transition-state theory on optB88-vdW//r2SCAN+rVV10 (no better than guessing on published processes) run on clean molybdenum (110) versus OH-terminated amorphous HfO2 (6.7 OH/nm²), initial uptake of MoO2Cl2 after the inhibitor butylphosphonic acid (100 Pa; a layer with a one-molecule gap in each cell wherever it stays), partial pressure of the precursor: 10 Pa (remark: r2SCAN+rVV10 missed its lab check on sticking probabilities; first steps on ideal surfaces, not a film's selectivity; one patch of a glass that a learned potential made; the limits are for a further step that takes 1 s or no time; this approach missed its lab check on selectivity; uptake on HfO2 is rough) finished: log10 uptake-rate ratio, Mo(110) over HfO2, at 250 °C (lower bound) = -12.1, log10(uptake rate on Mo(110) / uptake rate on HfO2) at 250 °C, upper limit = -9.3